Simulation summary

| Compound | Case | Functional | Remark | Enthalpy relative to the separated reactants at 298 K [kJ/mol] |
|---|---|---|---|---|
| pre-reaction complex of the gas-phase protolysis PtF6 + (CH3)2NNH2 → Pt(CH3N(CH3)NH)F5 + HF | triplet | r²SCAN-D4//ωB97X-D3(BJ) | not checked against measurements; strong spin-orbit coupling is left out | -300.9 |
| pre-reaction complex of the gas-phase ligand exchange WH2Br3 + SiH4 → WH3Br2 + SiH3Br | doublet | PW6B95-D3(BJ)//ωB97X-D3(BJ) | not checked against measurements; strong spin-orbit coupling is left out | -19.7 |
| the reactant complex of the gas-phase protolysis AlCl3 + PH3 → Al(PH2)Cl2 + HCl | singlet | r²SCAN-D4//ωB97X-D3(BJ) | not checked against measurements | -80.6 |
| reactant complex of the gas-phase oxidative addition Cu(acac) + Si2H6 → Cu(SiH3)2(acac) | singlet; acac: acetylacetonate | PW6B95-D3(BJ)//ωB97X-D3(BJ) | not checked against measurements | -87.8 |
| reactant complex of the gas-phase ligand exchange SiH(N(CH3)2)3 + AlCl3 → SiCl(N(CH3)2)3 + AlHCl2 | singlet | ωB97M-V//ωB97X-D3(BJ) | not checked against measurements | -149.0 |
| the reactant complex of the gas-phase ligand exchange TaH(CH3)2Cl2 + AlH3 → TaH2(CH3)Cl2 + AlH2(CH3) | singlet | PBE0-D3(BJ)//ωB97X-D3(BJ) | not checked against measurements | -117.7 |
| the reactant complex of the gas-phase abstraction Co(tmeda)Cl2 + Cl → Co(CH3N(CH3)CH2CHN(CH3)CH3)Cl2 + HCl | triplet; tmeda: tetramethylethylenediamine | ωB97M-V//ωB97X-D3(BJ) | not checked against measurements | -91.1 |
| the reactant complex of the gas-phase ligand exchange NiCp(NO) + AlH3 → NiH(NO) + AlH2Cp | singlet | r²SCAN-D4//ωB97X-D3(BJ) | not checked against measurements; spin-contaminated | -36.7 |
| intermediate complex on the reactant side of the transition state for the gas-phase insertion WBr5 + SiCl2 → W(SiBrCl2)Br4 | doublet | PBE0-D3(BJ)//ωB97X-D3(BJ) | not checked against measurements; strong spin-orbit coupling is left out | -63.0 |
| pre-reaction complex of the gas-phase protolysis Ti(OH)2F2 + H2O → Ti(OH)3F + HF | singlet | ωB97M-V//ωB97X-D3(BJ) | not checked against measurements | -40.4 |
| the product complex of the gas-phase reaction Hf(CH3)2Cp2 + SiCl(OSiH3)3 → Hf(CH3)2CpCl + Si(OSiH3)3(cyclo[CHCHCHCHCH]) | singlet; second reactant: a molecular model of a chloride; surface modeled: silica | PBE0-D3(BJ)//ωB97X-D3(BJ) | not checked against measurements | 20.6 |
| pre-reactive complex of the abstraction Zn(C2H5)2 + O → Zn(CH3CH)(C2H5) + OH in the gas phase | triplet | ωB97M-V//ωB97X-D3(BJ) | not checked against measurements | -116.5 |
| pre-reaction complex of the gas-phase ligand exchange InH2(CH3) + AlH3 → InH3 + AlH2(CH3) | singlet | r²SCAN-D4//ωB97X-D3(BJ) | not checked against measurements | -130.7 |
| pre-reaction complex of the gas-phase ligand exchange TaH(CH3)2Cl2 + BH3 → TaH2(CH3)Cl2 + BH2CH3 | singlet | PBE0-D3(BJ)//ωB97X-D3(BJ) | not checked against measurements | -158.9 |
| an intermediate of the gas-phase ligand exchange NiCl2 + SiH2Cl2 → NiHCl + SiHCl3 | triplet, with both the old and the new bonds | PBE0-D3(BJ)//ωB97X-D3(BJ) (ωB97X-V for some structures) | not checked against measurements | 14.0 |
| intermediate of the gas-phase abstraction NiCl2 + GeH3 → NiCl + GeH3Cl | doublet, with both the old and the new bonds | ωB97M-V//ωB97X-D3(BJ) | not checked against measurements | -158.7 |
| intermediate complex in the ligand exchange CoCl2 + AlI3 → CoClI + AlClI2 in the gas phase | quartet, with both the old and the new bonds | ωB97M-V//ωB97X-D3(BJ) | not checked against measurements | -157.1 |
| reactant complex of the gas-phase reaction Hf(MeCp)2(CH3)2 + HOSiH2OSiH2OH → Hf(OSiH2OSiH2OH)(MeCp)2(CH3) + CH4 | singlet; path: direct proton transfer from the second OH; second reactant: a molecular model of a pair of neighbouring silanols; surface modeled: silica | ωB97M-V//ωB97X-D3(BJ) | not checked against measurements | -32.0 |
| pre-reaction complex of the gas-phase protolysis Ta(CH3O)(CH3)3Cl + CH3OH → Ta(CH3O)2(CH3)3 + HCl | singlet | r²SCAN-D4//ωB97X-D3(BJ) | not checked against measurements | -26.2 |
| an intermediate of the gas-phase ligand exchange Ni(acac)2 + Al(CH3)3 → Ni(acac)(CH3) + Al(acac)(CH3)2 | triplet, with both the old and the new bonds; acac: acetylacetonate | PW6B95-D3(BJ)//ωB97X-D3(BJ) | not checked against measurements; a ground state's spin is unsure | -114.4 |
| pre-reactive complex of the abstraction RhH(CO)4 + F → Rh(CO)4 + HF in the gas phase | doublet | ωB97M-V//ωB97X-D3(BJ) | not checked against measurements | -175.5 |
| pre-reaction complex of the gas-phase protolysis AlH(CH3)(OH) + H2O → AlH(OH)2 + CH4 | singlet | ωB97M-V//ωB97X-D3(BJ) | not checked against measurements | -74.6 |
| reactant complex of the gas-phase abstraction Sc(Me-amd)Cp2 + CH3 → Sc(CH3NC(CH2)NCH3)Cp2 + CH4 | doublet; Me-amd: N,N'-dimethylacetamidinate | PW6B95-D3(BJ)//ωB97X-D3(BJ) | not checked against measurements | -6.6 |
| product complex (PC) for WH3(O)F + H2 → WH4(O) + HF (protolysis, gas phase) | singlet | PBE0-D3(BJ)//ωB97X-D3(BJ) | not checked against measurements | 125.8 |
| exit-channel complex of the gas-phase protolysis Zr(N(CH3)2)4 + N2H4 ⟶ Zr(N(CH3)2)3(NH2NH) + HN(CH3)2 | singlet | r²SCAN-D4//ωB97X-D3(BJ) | not checked against measurements | -81.3 |
| reactant complex of the gas-phase oxidative addition Rh(Me-amd)(CO) + CH3CH2I → Rh(Me-amd)(C2H5)I(CO) | singlet; Me-amd: N,N'-dimethylacetamidinate | ωB97M-V//ωB97X-D3(BJ) | not checked against measurements | -107.1 |
| reactant complex of the gas-phase oxidative addition MoHCp(CO)2 + CH3CH2I → MoH(C2H5)CpI(CO)2 | singlet | ωB97M-V//ωB97X-D3(BJ) | not checked against measurements | -102.5 |
| product complex of the gas-phase silylation Rh(MeCp)(chd) + SiH4 → Rh(SiH3)(chd) + MeCpH | singlet; MeCpH: 1-methylcyclopentadiene, chd: 1,3-cyclohexadiene | PBE0-D3(BJ)//ωB97X-D3(BJ) | not checked against measurements | 6.2 |
| the reactant complex of the gas-phase abstraction NbF5 + GeH3 → NbF4 + GeH3F | doublet | PBE0-D3(BJ)//ωB97X-D3(BJ) | not checked against measurements | -17.9 |
| product complex of the gas-phase ligand exchange Cu(hfac)(cod) + AlH3 → CuH(cod) + AlH2(hfac) | singlet; cod: 1,5-cyclooctadiene, hfac: hexafluoroacetylacetonate | r²SCAN-D4//ωB97X-D3(BJ) | not checked against measurements | -200.3 |
| the product complex of the gas-phase ligand exchange NbH3Cl2 + SiH4 → NbH4Cl + SiH3Cl | singlet | PW6B95-D3(BJ)//ωB97X-D3(BJ) | not checked against measurements | 40.5 |
| initial complex formed between Mo(CH2CHCHCH2)2 and SiH2Cl2 in the gas phase before the oxidative-addition step that yields MoH(CH2CHCHCH2)2(SiHCl2) | triplet | r²SCAN-D4//ωB97X-D3(BJ) | not checked against measurements | -8.1 |